DFT results

O4Pb2Pt (No. 55) by r2SCAN+rVV10 => net magnetization 0.00 μB/atom
fcc Ir (Fm-3m), (111) surface by RPBE => H adsorption energy (RPBE) -0.31 eV, ΔE_OH* (RPBE) 0.71 eV, DFT-RPBE adsorption energy of atomic hydrogen minus that of OH -1.02 eV
CdP4Si2Zn (No. 82), Cu substituting for Zn (CuZn) by the study of a defect (r2SCAN, along one configuration coordinate) => full width at half-maximum (FWHM) of the defect-related PL band at 300 K 0.16 eV
Ga2GeO5 (No. 2) by HSE06 hybrid DFT => calculated bandgap energy 4.61 eV
Ba3In5Pd6 (No. 71) by r2SCAN meta-GGA => V/N 24.0 A^3/atom
ordered inverse spinel O4SnZn2 (No. 91) by HSE06 hybrid DFT => calculated direct band gap 3.28 eV, ρ_calc 6.40 g/cm^3; vs expt.: O4SnZn2 (spinel, Fd-3m): density = 6.393 g/cm³ (X-ray density)
C2N4Si (110) (No. 224) by r2SCAN meta-GGA => surface formation energy 0.99 J/m^2
CuInMgTe3 (011) (No. 20) by r2SCAN+rVV10 => VBM depth below vacuum 5.13 eV